Q: What does HSE06-D3(BJ)//r²SCAN+rVV10 give for the reaction O-H* + Y(MeCp)3 → O-Y(MeCp)2* + MeCpH (first ligand exchange) on α-cristobalite SiO2(101) with 4.9 single Si-OH groups per nm² (1.63 nm² cell) (remark: r2SCAN+rVV10 missed its lab check on barriers)?
A: The transition-state energy relative to the adsorbed state is 0.64 eV, the ETS − E(separated reactants) is -0.81 eV, the energy barrier of the reverse surface reaction, from adsorbed products is 0.87 eV and the energetic span of the reaction path, desorption included (largest rise from any state to a later one) is 0.76 eV.

Q: What does r2SCAN meta-GGA give for interstitial B at the Σ5 (210)[001] symmetric tilt grain boundary in fluorite NiSi2 (most stable interstitial site, one solute atom per 1.30 nm²) (remark: not checked against measurements)?
A: The energy of the segregated solute minus that of the solute at an interstitial site in bulk NiSi2 is -3.67 eV.

Q: What does ωB97M-V//ωB97X-D3(BJ) give for gaseous WH5⁻ (anion of: tungsten pentahydride)?
A: The spin degeneracy of the electronic ground state is 3.

Task: estimate the CCSD(T)//ωB97X-D3(BJ) result for the gas-phase dissociative ionization e⁻ + PhNHMe → C6H6N (SMILES [NH]c1ccccc1) + CH3⁺ + 2 e⁻ (parent molecule: N-methylaniline).
Answer: thermodynamic threshold energy at 0 K 12.87 eV